r2SCAN+SOC gives La8Bi2AsP3Te2 (C2/m) (remark: doubtful: it includes the strain energy of another functional's geometry) a formation energy referenced to the P2/m phases of La4BiAs2Te and La4BiP2Te of 0.579 meV per atom.